DFT results

Compound & Symmetry & System & Theory & Remark & Result \\
\hline
W(110), with half a layer of O in threefold hollows (2×1) & - & C atom (in CH2O; bonded to H and O, and to W of the surface) of reacted HCOOH (split into CH2O (on W) and O (on W)), coverage 0.88 per nm² & r²SCAN ΔSCF on r²SCAN+rVV10 geometries & not checked against measurements; other products may be lower & E$_{B}$(C 1s) + φ(adsorbate-free surface) − E$_{B}$(C 1s of gaseous HCOOH, site bonded to H and 2 O) -6.36 eV; initial-state part of the C 1s shift (relative to C bonded to H and 2 O in gaseous HCOOH, after adding the adsorbate-free surface's work function) -1.12 eV; final-state (screening) part of the C 1s shift (relative to C bonded to H and 2 O in gaseous HCOOH, after adding the adsorbate-free surface's work function) -5.24 eV \\
pristine (001) facet of C54-type TiSi$_{2}$ & - & C atom (bonded to 2 H and O, and to Si of the surface) of intact adsorbed HCHO, at a coverage of 0.64/nm² & PBEsol ΔSCF on r²SCAN+rVV10 geometries & not checked against measurements; the thin slab distorts; the surface is metastable, as it has a lower form & ΔBE(C 1s) vs. C bonded to 2 H and O in HCHO(g) (adsorbate-free surface work function added) -5.10 eV \\
β-trisilicon tetranitride & - & complex formed by C on the Si site and Ti on the Si site, charge -2, atom: C with 3 N at 1.41 to 1.53 Å and 1 Ti at 2.19 Å, part of the defect & r²SCAN ΔSCF & such values missed their lab check; the ground state's spin is unsure & C 1s BE shift referenced to the carbon-on-silicon defect with charge 0 -4.09 eV; initial-state contribution to the C 1s core-level shift relative to substitutional C on the Si site in charge state 0 -3.72 eV; final-state contribution to the C 1s core-level shift relative to C on the Si site in charge state 0 -0.37 eV \\
amorphous InGaZnO$_{4}$ surface with OH at an areal density of 6.9 nm⁻² & - & C atom (in C8H25N4Zr; bonded to 3 H and N; one of 8 alike) of reacted Zr(NMe2)4 (turned into C8H25N4Zr (with H from the slab, on Ga and O)), at a coverage of 0.86/nm² & HSE06 ΔSCF on r²SCAN+rVV10 geometries & not checked against measurements; one small patch, and a learned potential made the glass; the surface is metastable, as it has a lower form; other products may be lower & ΔBE C 1s vs. isolated Zr(NMe2)4 molecule (C bonded to 3 H and N, 8-atom average) -0.48 eV \\
bare a-HfO$_{2}$ surface & - & C atom (in C5H7O2; bonded to H and 2 C) of reacted acetylacetone (enol) (split into C5H7O2 (on Hf) and H (on O)), at a coverage of 0.84/nm² & PBEsol ΔSCF on r²SCAN+rVV10 geometries & not checked against measurements; one small patch, and a learned potential made the glass; other products may be lower & C 1s core-level shift with respect to the C bound to H and 2 C atoms in gaseous Hacac 0.13 eV \\
2×1-reconstructed Ge(100) slab with both atoms of every dimer singly H-terminated & - & C atom (in C2H6Al; bonded to 3 H and Al; one of 2 alike) of the adsorbed product of the step Ge-H* + AlMe3 → Ge-AlMe2* + CH4, at a coverage of 0.78/nm² & HSE06 ΔSCF on r²SCAN+rVV10 geometries & not checked against measurements; the product may have lower forms & C 1s core-level shift with respect to C bound to 3 H and Al in gaseous TMA -0.93 eV \\
bare (100) face of diamond, reconstructed 2×1 with symmetric dimers & - & C atom (in C8H23HfN4; bonded to 2 H and N, and to C of the surface) of reacted Hf(NMe2)4 (split into C8H23HfN4 (on C) and H (on C)), at a coverage of 0.99/nm² & r²SCAN ΔSCF on r²SCAN+rVV10 geometries & not checked against measurements; other products may be lower & core-level C 1s binding-energy shift relative to C bonded to 3 H and N in gaseous Hf(NMe2)4, a mean over 8 such atoms 0.27 eV; ΔBE_initial(C 1s) vs. C bonded to 3 H and N in gas-phase Hf(NMe2)4, 8-atom mean 2.02 eV; C 1s core-level shift, final-state (screening) term, referenced to the average over 8 C bound to 3 H and N in gaseous TDMAH -1.75 eV \\
adsorbate-free Cu (111) facet & - & C atom (bonded to 3 H and C; one of 6 alike) of intact adsorbed W(NtBu)2(NMe2)2, at a coverage of 0.67/nm² & PBEsol ΔSCF on r²SCAN+rVV10 geometries & not checked against measurements; the hole is probably overscreened in this small cell; a charge-transfer final state, so the main line may lie higher & core-level C 1s binding-energy shift (relative to C bonded to 3 H and C in gaseous W(NtBu)2(NMe2)2, after adding the adsorbate-free surface's work function) 0.21 eV \\
4H-carborundum & P6$_{3}$mc, #186 & complex formed by a Si-on-C antisite defect and a Si-on-C antisite defect, 4H polytype, charge +2, on the C site with 4 Si at 1.88 to 1.90 Å, atom: C with 4 Si at 1.89 to 1.92 Å, 3.3 Å from the defect & PBEsol ΔSCF on r²SCAN geometries & such values missed their lab check & C 1s XPS chemical shift vs. the equivalent site in the defect-free crystal 0.94 eV; C 1s BE shift referenced to the mean over C sites in the pristine host 0.92 eV \\
adsorbate-free Co (0001) facet & - & C atom (bonded to H, 2 C and Ru, and to Co of the surface) of intact adsorbed RuCp2, at a coverage of 1.19/nm² & RPBE ΔSCF on r²SCAN+rVV10 geometries & not checked against measurements; partly dissociated, with a bond stretched by over 18%; at best metastable, as a reacted form is lower & C 1s core-level shift relative to C bonded to H, 2 C and Ru in gas-phase RuCp2 (adsorbate-free surface's work function added) -1.03 eV \\
α-cristobalite SiO2(101) with 4.9 single silanols per nm² & - & C atom (in C8H19HfN2; bonded to 2 H, N and C; one of 3 alike) of the adsorbed product of the step O-Hf(NEt2)3* → O-Hf(NEt2)(NEtCHMe)* + HNEt2 (earlier: Hf(NEt2)4 binds at O-H and loses NEt2 as HNEt2), coverage 0.61 per nm² & r²SCAN ΔSCF on r²SCAN+rVV10 geometries & not checked against measurements; the product may have lower forms & core-level C 1s binding-energy shift (relative to C bonded to 2 H, N and C in gaseous Hf(NEt2)4, a mean over 8 such atoms) -0.06 eV; initial-state part of the C 1s shift (relative to C bonded to 2 H, N and C in gaseous Hf(NEt2)4, a mean over 8 such atoms) 0.30 eV; final-state (screening) part of the C 1s shift (relative to C bonded to 2 H, N and C in gaseous Hf(NEt2)4, a mean over 8 such atoms) -0.36 eV \\
(-111)-oriented monoclinic ZrO$_{2}$ after surface hydroxylation (4.5 × 10¹⁴ OH/cm² in bridging sites) & - & C atom (bonded to H and 2 C; one of 4 alike) of intact adsorbed MgCp2, at a coverage of 0.75/nm² & PBEsol ΔSCF on r²SCAN+rVV10 geometries & not checked against measurements; partly dissociated, with a bond stretched by over 18%; a bond of the surface opens & C 1s binding energy minus that of C bonded to H, 2 C and Mg in gaseous MgCp2 -2.12 eV \\
hydroxylated rutile SnO$_{2}$(110) with surface densities of 4.7 terminal and 4.7 bridging OH per nm² & - & C atom (in C2H5Ga; bonded to 2 H, C and Ga) of the adsorbed product of the step O-H* + O-GaEt2* → (O)2GaEt* + C2H6 (earlier: GaEt3 binds at O-H and loses Et as C2H6), at a coverage of 0.78/nm² & PBEsol ΔSCF on r²SCAN+rVV10 geometries & not checked against measurements; the product may have lower forms & ΔE$_{B}$(C 1s) vs. C bonded to 2 H, C and Ga in the free GaEt3 molecule -0.41 eV \\
bare cubic TaN(100), distorted & - & C atom (bonded to 2 O and C, and to N of the surface) of intact adsorbed EtCOOH, coverage 0.65 per nm² & RPBE ΔSCF on r²SCAN+rVV10 geometries & not checked against measurements; the thin slab distorts; the surface is metastable, as it has a lower form; the slab is probably too thin, so it may be 0.4 eV off; at best metastable, as a reacted form is lower & C 1s CLS (reference: C bonded to 2 O and C in gas-phase C2H5CO2H, work function φ of the adsorbate-free surface added) -2.75 eV \\
bare Ir(111) & - & C atom (bonded to 3 H and C; C-C 1.49 Å; one of 4 alike) of intact adsorbed Ir(acac)3, coverage 0.63 per nm² & PBEsol ΔSCF on r²SCAN+rVV10 geometries & not checked against measurements & core-level C 1s binding-energy shift (relative to C bonded to 3 H and C in gaseous Ir(acac)3, after adding the adsorbate-free surface's work function) 0.05 eV \\
bare GaN (10-10) substrate & - & C atom (bonded to H and 2 C, and to Ga of the surface) of intact adsorbed hexafluoroacetylacetone (enol), at a coverage of 1.01/nm² & PBEsol ΔSCF on r²SCAN+rVV10 geometries & not checked against measurements; at best metastable, as a reacted form is lower & C 1s core-level shift (CLS) referenced to C bonded to H and 2 C atoms in gas-phase hexafluoroacetylacetone (Hhfac) -2.08 eV \\
bare AlN (10-10) substrate & - & C atom (bonded to 3 H and Si; one of 6 alike) of intact adsorbed SiMe3(NHSiMe3), at a coverage of 0.59/nm² & HSE06 ΔSCF on r²SCAN+rVV10 geometries & not checked against measurements; at best metastable, as a reacted form is lower & core-level C 1s binding-energy shift (relative to C bonded to 3 H and Si in gaseous SiMe3(NHSiMe3)) 0.54 eV \\
adsorbate-free Al (111) facet & - & C atom (in C4H10AlO; bonded to H, O and 2 C) of the adsorbed product of the step AlMe2(OiPr) → AlMe(OiPr)* + Me*, at a coverage of 0.91/nm² & r²SCAN ΔSCF on r²SCAN+rVV10 geometries & not checked against measurements; the product may have lower forms & core-level C 1s binding-energy shift (relative to C bonded to H, O and 2 C in gaseous AlMe2(OiPr), after adding the adsorbate-free surface's work function) -0.95 eV; initial-state part of the C 1s shift (relative to C bonded to H, O and 2 C in gaseous AlMe2(OiPr), after adding the adsorbate-free surface's work function) 1.15 eV; final-state (screening) part of the C 1s shift (relative to C bonded to H, O and 2 C in gaseous AlMe2(OiPr), after adding the adsorbate-free surface's work function) -2.10 eV \\
adsorbate-free Ru (0001) facet & - & C atom (in C13H17HfO; bonded to H, 2 C and Hf; one of 6 alike) of reacted Hf(MeCp)2Me(OMe) (split into C13H17HfO (on Ru) and CH3 (on Ru)), at a coverage of 0.63/nm² & r²SCAN ΔSCF on r²SCAN+rVV10 geometries & not checked against measurements; other products may be lower; a charge-transfer final state, so the main line may lie higher & core-level C 1s binding-energy shift (relative to C bonded to H, 2 C and Hf in gaseous Hf(MeCp)2Me(OMe), a weighted mean over 8 such atoms, after adding the adsorbate-free surface's work function) -0.10 eV; final-state (screening) part of the C 1s shift (relative to C bonded to H, 2 C and Hf in gaseous Hf(MeCp)2Me(OMe), a weighted mean over 8 such atoms, after adding the adsorbate-free surface's work function) -1.92 eV \\
bare rutile TiO2(110) & - & C atom (in C2H5Zn; bonded to 3 H and C) of the adsorbed product of the step ZnEt2 → ZnEt* + Et*, coverage 0.87 per nm² & PBEsol ΔSCF on r²SCAN+rVV10 geometries & not checked against measurements; the product may have lower forms & C 1s BE shift relative to C bonded to 3 H and C in isolated gas-phase DEZ -0.32 eV \\
ordered Hf$_{0.5}$Zr$_{0.5}$O$_{2}$ & Pc, #7 & complex formed by C on the O site and Y on the Zr site, polar orthorhombic phase, Hf and Zr in alternate (001) planes, charge +1, on the O site with 2 Zr at 2.04 to 2.16 Å and 1 Hf at 2.13 Å, atom: C with 2 O at 1.49 to 1.50 Å, 2 Hf at 2.11 to 2.33 Å and 1 Y at 2.60 Å, part of the defect & HSE06 ΔSCF on r²SCAN geometries & such values missed their lab check & C 1s BE shift referenced to the carbon-on-oxygen defect with charge -2 5.36 eV \\
adsorbate-free Ta (110) facet & - & C atom (in CO; bonded to O, and to 4 Ta of the surface) of the adsorbed product of the step Mo(CO)6 → Mo(CO)5* + CO*, at a coverage of 0.81/nm² & PBEsol ΔSCF on r²SCAN+rVV10 geometries & not checked against measurements; the product may have lower forms & C 1s core-level shift (work function of the adsorbate-free surface added) with respect to C bound to O and Mo in gaseous molybdenum hexacarbonyl -4.15 eV \\
bare Cu$_{2}$O (111) substrate & - & C atom (bonded to O and 2 C, and to O of the surface) of intact adsorbed hexafluoroacetylacetone (enol), at a coverage of 0.81/nm² & PBEsol ΔSCF on r²SCAN+rVV10 geometries & not checked against measurements; another termination may be more stable; the surface is metastable, as it has a lower form; includes a rearrangement of the slab; at best metastable, as a reacted form is lower; less sure, as electrons probably drifted into a level that the hole pulls down & C 1s ΔBE (ref. C in gas-phase hfacH, bonded to O and 2 C, bonds to non-H atoms 1.23, 1.43 and 1.54 Å) -1.05 eV \\
bare silicon (111) in the adatom and rest-atom (2×2) reconstruction & - & C atom (in C2H5S; bonded to 3 H and C) of reacted EtSH (split into C2H5S (on Si) and H (on Si)), at a coverage of 0.65/nm² & HSE06 ΔSCF on r²SCAN+rVV10 geometries & not checked against measurements; the real surface's full reconstruction is left out; other products may be lower & C 1s binding energy shift relative to C bonded to 3 H and C in gas-phase ethanethiol -1.49 eV \\